DFT results

| formula | system | theory | remark | initial-state Ga 1s core-level binding energy shift relative to the Ga average in the defect-free film [eV] | ΔE_B(Ga 1s, initial state) with respect to the same site in the defect-free cell [eV] |
|---|---|---|---|---|---|
| low-density amorphous InGaZnO₄ (5.53 g/cm³) | Ga atom (bonded to 5 O; to 4 O without the defect; 2.46 Å from the defect) at interstitial H (charge -1; as a hydroxyl; nearest metals Zn at 2.4 Å, Ga at 2.4 Å, Ga at 2.5 Å, Ga at 2.6 Å and In at 2.7 Å) | r²SCAN | not checked against measurements; a learned potential made the glass; metals trap two of the electrons, and in HSE06 such forms are almost never as stable as charge +1; includes a lasting rearrangement of the glass; without the cell's charged background, about 0.2 eV higher per unit of positive charge; with the core hole its sign may differ | 0.06 | 0.07 |